DFT results

r2SCAN with HSE06 band edges predicts that the Mo5Si3/Ge(110) contact has a Schottky barrier height for electrons of 0.541 eV and a Schottky barrier height for holes of 0.112 eV.

r2SCAN+rVV10 with HSE06 band edges predicts that GaSb(110) (F-43m) covered by ScCl3(0001) (R-3) has a valence band offset of ScCl3 with respect to GaSb of -4.26 eV and a conduction band offset of ScCl3 with respect to GaSb of 0.280 eV.

r2SCAN+rVV10 with HSE06 band edges gives SrF2(110) (Fm-3m) covered by AlF3(11-20) (R-3c), coincidence cell 2 a valence band offset of AlF3 with respect to SrF2 of -2.95 eV and a conduction band offset of AlF3 with respect to SrF2 of -1.27 eV.

r2SCAN+rVV10 predicts that a Bi(01-12) (R-3m)/AlGaN2(100) (Pmc2_1) [wurtzite (11-20)] junction has a shortest nearest-neighbour distance across the interface of 2.83 Å and an interface dipole of -0.555 eV.

r2SCAN+rVV10 with HSE06 band edges gives Fm-3m LaN(100) on I-42d CuGaS2(101) a valence band offset of LaN with respect to CuGaS2 of 1.15 eV and a conduction band offset of LaN with respect to CuGaS2 of -0.390 eV.

r2SCAN+rVV10 with HSE06 band edges predicts that Bi2Ti4O11(20-1) (C2/c) covered by SnS2(0001) (P-3m1) has a valence band offset of SnS2 with respect to Bi2Ti4O11 of -0.495 eV and a conduction band offset of SnS2 with respect to Bi2Ti4O11 of -1.77 eV.

r2SCAN+rVV10 with HSE06 band edges gives Ni(001) on LiCl(001) (rock salt structure) a Schottky barrier height for electrons of 3.48 eV.

r2SCAN+rVV10 predicts that a Cu(100) (Fm-3m)/SrSnO3(010) (Pnma) junction has a shortest nearest-neighbour distance across the interface of 1.99 Å and an interface dipole of 0.351 eV.

r2SCAN+rVV10 gives a TiSi(210) (Pnma)/AgYTe2(001) (P-42_1m) junction a shortest nearest-neighbour distance across the interface of 2.82 Å and an interface dipole of 0.327 eV.

r2SCAN+rVV10 gives a TiN(100) (Fm-3m)/ZnSnF6(11-20) (R-3) junction (remark: this method failed a lab check: work of separation) a separation work of 2.02 J m⁻².

r2SCAN+rVV10 gives an Al(111) (Fm-3m)/YGa2(0001) (P6/mmm) junction a separation work of 2.35 J m⁻², a shortest nearest-neighbour distance across the interface of 2.89 Å and a work function difference (Al minus YGa2) of 0.280 eV.

r2SCAN+rVV10 with HSE06 band edges predicts that In4Sn3O12(001) (P-1) covered by LiC(011) (Immm), coincidence cell 2 has a valence band offset of LiC with respect to In4Sn3O12 of 0.587 eV and a conduction band offset of LiC with respect to In4Sn3O12 of 2.45 eV.